{"compound": "trigonal scandium oxysulfide (Sc2O2S)", "space_group": "P-3m1, no. 164", "method": "DFT (PBEsol)", "εs": 18}
{"compound": "orthorhombic As2SiO5", "space_group": "Cmc2_1, no. 36", "method": "r2SCAN meta-GGA", "εs": 9}
{"compound": "trigonal Be3Zn3S5Se", "space_group": "P3m1, no. 156", "system": "(0001) in-plane biaxial strain of +2%", "method": "DFT (PBEsol)", "εs": 9}
{"compound": "monoclinic CaMg3Se4", "space_group": "Cm, no. 8", "system": "-3.6% strain along [010], no Poisson relaxation", "method": "r2SCAN meta-GGA", "εs": 7}